Calculated properties

gas-phase ion-pair formation e⁻ + La(NH2)(NEtMe)2 → La(NEtMe)2⁺ (rearranged) + NH2⁻ + e⁻ / B2GP-PLYP-D3(BJ)//ωB97X-D3(BJ) (remark: not checked against measurements) / thermochemical threshold at 0 K: 7.76 eV
bare Mo(110), loss peak (mostly the scissor of CH2 bonded to C and three Mo) in the infrared difference spectrum (after less before, reacting groups only, field normal to the surface, 20 cm-1 line width) of the step Et* → CH2=CH2* + H* (earlier: Et is adsorbed alone), 1.1 nm² cell / r2SCAN+rVV10 (remark: not checked against measurements; the product may have lower forms) / IR intensity loss per cell (equivalent single line of the same peak height): 1.1 km/mol